Computed values

Hf3SnO8 (P2, monoclinic) by HSE -> net magnetization 0.00 Bohr magnetons per atom
K2AgF4 (potassium tetrafluoroargentate(II)) (Cmce, orthorhombic) by r²SCAN (remark: the magnetic order is undecided) -> net magnetization 0.14 Bohr magnetons per atom
CaNi4As3 (P4/mmm, tetragonal) by r²SCAN -> net magnetization 0.00 Bohr magnetons per atom
Tl2Sn2S5 (C2/c, monoclinic) by r2SCAN+rVV10 -> net magnetization 0.00 Bohr magnetons per atom
NaSr2 (P4/nmm, tetragonal) by r²SCAN -> net magnetization 0.00 Bohr magnetons per atom
SnVO4 (Cmmm, orthorhombic) by HSE -> net magnetization 0.17 Bohr magnetons per atom
Mn2Se3 (R-3, rhombohedral) by r2SCAN+rVV10 -> net magnetization 1.60 Bohr magnetons per atom
Li2BaTe2 (P-3m1) by r²SCAN -> net magnetization 0.00 Bohr magnetons per atom
YNi5Ga7 (Imm2, orthorhombic) by r²SCAN -> net magnetization 0.00 Bohr magnetons per atom
Ruddlesden-Popper K3Mn2F7 by r2SCAN+U -> net magnetization 0.00 Bohr magnetons per atom
NaTcO4 (sodium pertechnetate) (P2_1/c, monoclinic) by r2SCAN+rVV10 -> net magnetization 0.00 Bohr magnetons per atom
Fe21O23 (P1, triclinic) by r2SCAN+U -> net magnetization 0.00 Bohr magnetons per atom
Ti2Mn (I4/mmm) by r²SCAN -> net magnetization 0.38 Bohr magnetons per atom
ordered MgTe0.5Se0.5 (R3m, rhombohedral) by r²SCAN -> net magnetization 0.00 Bohr magnetons per atom
K2CuP (Cmcm) by r2SCAN+rVV10 -> net magnetization 0.00 Bohr magnetons per atom
HgMoO4 (mercury(II) molybdate) (C2/c, monoclinic) by r²SCAN -> net magnetization 0.00 Bohr magnetons per atom
BaTi2O5 (barium dititanate) (Pnma, orthorhombic) by r²SCAN -> net magnetization 0.00 Bohr magnetons per atom
Bi2S6O21 (P-1, triclinic) by r2SCAN+rVV10 -> net magnetization 0.00 Bohr magnetons per atom
LiAgF3 (Cmmm, orthorhombic) by r²SCAN -> net magnetization 0.00 Bohr magnetons per atom
BiAsTeSe2 (R3m, rhombohedral) by HSEsol -> net magnetization 0.00 Bohr magnetons per atom
Lu3Ni6Si2 (Im-3m, cubic) by r²SCAN -> net magnetization 0.00 Bohr magnetons per atom
ZnGaPS (R3m, rhombohedral) by r2SCAN+rVV10 -> net magnetization 0.00 Bohr magnetons per atom
V2CrCo3Ga2 (Pn-3m) by r²SCAN -> net magnetization 0.13 Bohr magnetons per atom
BaRh2Ge4S6 (Pbca, orthorhombic) by r2SCAN+rVV10 -> net magnetization 0.00 Bohr magnetons per atom
cubic Laves phase SrAl2 by r²SCAN -> net magnetization 0.00 Bohr magnetons per atom
Cd4ZnTe5 (I-4) by r2SCAN+rVV10 -> net magnetization 0.00 Bohr magnetons per atom
wurtzite-stannite Cu2MgSiSe4 by HSE -> net magnetization 0.00 Bohr magnetons per atom
SrAl2Se4 (Cccm, orthorhombic) by r²SCAN -> net magnetization 0.00 Bohr magnetons per atom
CuCrSnTe4 (Imma, orthorhombic) by r²SCAN -> net magnetization 0.00 Bohr magnetons per atom
CaSbO2I (P2_1/m, monoclinic) by r2SCANh -> net magnetization 0.00 Bohr magnetons per atom
Sc5Ir19P12 (P-62m, hexagonal) by r²SCAN -> net magnetization 0.00 Bohr magnetons per atom
S (P3221) by r2SCAN+rVV10 -> net magnetization 0.00 Bohr magnetons per atom